Calculations on BaYCo2O5 (barium yttrium cobalt oxide) (space group P4/mmm) (alternating spin-up and spin-down (001) planes) with r²SCAN yield a DOS within ~0.2 eV of EF of 0.624 states/eV per atom and a maximum spin magnetic moment on a single atom of 2.317 μ_B.